First-principles data

tetragonal WSi₂ (tungsten disilicide) in I4/mmm, helium trapped by the tungsten vacancy; RPBE on rescaled r²SCAN geometries (remark: not checked against measurements); log10 of the vacancy concentration per host atom required to trap 50% of the He at 100 °C -57.7; log10 of the vacancy concentration per host atom required to trap 50% of the He at 400 °C -32.2; log10 of the vacancy concentration per host atom required to trap 50% of the He at 800 °C -20.4
cubic Ni₃Si (trinickel silicide) in Pm3̄m, helium trapped by the nickel vacancy; PBEsol on rescaled r²SCAN geometries (remark: not checked against measurements); log10 of the vacancy concentration per host atom required to trap 50% of the He at 100 °C -39.7; log10 of the vacancy concentration per host atom required to trap 50% of the He at 400 °C -21.9; log10 of the vacancy concentration per host atom required to trap 50% of the He at 800 °C -13.6
orthorhombic IrSi (iridium monosilicide) in Pnma, helium trapped by the iridium vacancy; DFT-r2SCAN (remark: not checked against measurements); log10 of the vacancy concentration per host atom required to trap 50% of the He at 100 °C -26.8; log10 of the vacancy concentration per host atom required to trap 50% of the He at 400 °C -15.2; log10 of the vacancy concentration per host atom required to trap 50% of the He at 800 °C -9.8
cubic Mo₃Si (trimolybdenum silicide) in Pm3̄n, helium trapped by the molybdenum vacancy; RPBE on rescaled r²SCAN geometries (remark: not checked against measurements); log10 of the vacancy concentration per host atom required to trap 50% of the He at 100 °C -54.6; log10 of the vacancy concentration per host atom required to trap 50% of the He at 400 °C -30.3; log10 of the vacancy concentration per host atom required to trap 50% of the He at 800 °C -19.0